Computed values

compound & symmetry & system & method & remark & result \\
\hline
Si–N bond cleavage in the silicon nitride cluster model Si(NH$_2$)$_3$-NHSiH$_3$ by HF with acetic acid in aqueous solution & - & 3 extra explicit H2O, [preassociated etchant] = 1 M, associative mechanism & ωB97M-V/C-PCM//B3LYP-D4 & this method missed its lab check & G(product complex) − G(separated reactants) at 25 °C -85.3 kJ/mol \\
second intermediate in the aqueous cleavage of the B-N bond of B(OH)2-NHBH2 (a cluster model of boron nitride) by acid hydrolysis with H3O⁺ & - & 3 further explicit waters, etchant at 1 mol/L, associative path; at this point: adduct & ωB97M-V/SMD//B3LYP-D4 & - & Wiberg index of the scissile B–N bond to the leaving group 0.45; intrinsic atomic orbital (IAO) charge on the B center 0.93 e; q$_{IAO}$(leaving N) -0.76 e \\
NH3 adsorbed on a free monolayer of MoS2, with one top S in 16 missing & - & coverage 0.72 per nm², intact & r2SCAN+rVV10 & - & surface preparation energy (distortion to the adsorption geometry) 0.42 eV; molecular deformation energy on adsorption 0.01 eV; adsorbate-surface interaction energy relative to the deformed fragments -0.71 eV; non-local dispersion part of the adsorption energy -0.20 eV; change in zero-point vibrational energy on adsorption 0.13 eV; highest normal-mode wavenumber of the adsorbate in the harmonic approximation 3479 cm-1 \\
amorphous InGaZnO4 & - & 12 non-hydroxyl O atoms (those within 4 Å of the defect) at interstitial H (charge +1; as a hydroxyl; nearest metals Ga at 2.5 Å, Zn at 2.5 Å, Zn at 2.7 Å, Ga at 2.8 Å and Ga at 3.0 Å) & r2SCAN meta-GGA & not checked against measurements; a learned potential made the glass; includes a lasting rearrangement of the glass; without the cell's charged background, about 0.2 eV higher per unit of positive charge & mean initial-state ΔE$_B$(O 1s) relative to the same atoms with no defect 0.08 eV \\
hexagonal close-packed ruthenium metal & - & vacancy-assisted diffusion of substitutional Pd on Ru sites, path: the lowest for long-range travel & r2SCAN meta-GGA & - & migration barrier E$_m$ 2.43 eV \\
Al & Fm-3m & Os on Al's site at the top of the slip by 1/6[11-2] on (111) & r2SCAN meta-GGA & not checked against measurements & E$_{seg}$ at the site nearest the fault plane, negative for binding 0.139 eV; minimum segregation energy among sites near the fault, negative if attractive -0.064 eV; Δγ per 1% of sites (dilute random solution estimate) 8.0 mJ/m² \\
amorphous In-Ga-Zn oxide (In:Ga:Zn = 2:1:3) & - & In atom (bonded to 5 O; 3.05 Å from the defect) at an O vacancy (charge +2; the missing O was bonded to 1 In, 1 Ga and 2 Zn; nearest metals Zn at 2.1 Å, Zn at 2.2 Å, In at 2.4 Å, Ga at 2.5 Å and In at 3.0 Å) & r2SCAN meta-GGA & not checked against measurements; a learned potential made the glass; without the cell's charged background, about 0.2 eV higher per unit of positive charge; with the core hole its sign may differ & initial-state In 1s core-level binding energy shift relative to the In average in the defect-free film -0.17 eV; initial-state In 1s core-level shift (CLS) from the same atom's binding energy in the pristine structure 0.06 eV \\
gaseous TiCl2(StBu) & - & name: (tert-butanethiolato)dichlorotitanium & ωB97M-V//ωB97X-D3(BJ) & not checked against measurements & electron affinity E(optimized neutral) − E(optimized anion) 1.88 eV \\
Ta(HN(CH$_3$)$_2$)(NH$_2$)* → Ta(NH$_2$)* + HN(CH$_3$)$_2$* on the N-terminated ε-TaN(10-11) surface & - & - & optB88-vdW//rev-vdW-DF2 & this method puts whole depositions too far uphill & reaction energy at infinite separation of the adsorbed species -0.26 eV \\
non-crystalline In$_2$O$_3$ & - & In atom (bonded to 5 O; 2.65 Å from the defect) at interstitial H (charge +1; as a hydroxyl; nearest metals In at 2.6 Å, In at 2.6 Å, In at 2.7 Å, In at 3.1 Å and In at 3.3 Å) & r2SCAN meta-GGA & not checked against measurements; a learned potential made the glass; without the cell's charged background, about 0.2 eV higher per unit of positive charge; with the core hole its sign may differ & initial-state In 1s core-level binding energy shift relative to the In average in the defect-free film 0.20 eV; initial-state In 1s core-level shift (CLS) from the same atom's binding energy in the pristine structure 0.38 eV \\
4H-carborundum & - & (O$_\text{i}$–N$_\text{i}$) defect complex, 4H polytype, charge 0, spin 1/2, about Cs symmetry, nucleus: C with 4 Si at 1.84 to 1.93 Å, 3.14 Å from the atom with the most spin, mean of 2 alike & DD-PBE0 on HSE06 geometries & this charge is never the stable one & ¹³C isotropic hyperfine parameter a$_{iso}$ 27.5 MHz; b(¹³C) (where A∥ = a + 2b) 4.22 MHz; net spin within the atom's Voronoi cell 0.040 electrons \\
layered hexagonal GaN co-doped with 12.5 cat% Zn and 12.5 cat% Zr, held flat & - & fully relaxed, single Ga$_{36}$Zn$_6$Zr$_6$N$_{48}$ SQS & GGA-PBEsol & not checked against measurements & total energy difference with respect to the wurtzite phase 291.1 meV per formula unit \\